First-principles data

21H-silicon carbide, +3% biaxial strain in the (0001) plane | DFT (PBEsol) | static ε_r 10.9; vs expt.: unstrained SiC (wurtzite, P63mc): static permittivity = 10 (298 K)
Ca3SO6 (R-3) | DFT (PBEsol) | static ε_r 15.6
Li2CdSiSe2Te2 (Fmm2) | DFT (PBEsol) (remark: doubtful) | static ε_r 9.5
BaSiH6 (Fm-3m) | DFT (PBEsol) | static ε_r 8.6
yttrium titanium tantalate (P-31c) | DFT (PBEsol) | static ε_r 34.8; vs expt.: YTiTaO6 (Pbcn): static permittivity = 22.1 (ceramic, microwave frequency)
Ba2ZrPbO6 (P4/mmm) | DFT (PBEsol) (remark: doubtful) | static ε_r 66.9
ordered InP0.75As0.25 (R3m) | DFT (r2SCAN) (remark: doubtful) | static ε_r 13.4
LaTlS2 (R-3m) | DFT (PBEsol) | static ε_r 22.5
ordered In0.25Sc0.25Al0.5N (P3m1) | DFT (PBEsol) | static ε_r 11.3
cubic barium zirconate | DFT (PBEsol) | static ε_r 74.9; vs expt.: static permittivity = 43 (cubic perovskite)
Ga2Si2S5O (Cm) | DFT (PBEsol) (remark: doubtful) | static ε_r 16.2
PbFCl-type BaFCl | DFT (PBEsol) | static ε_r 8.8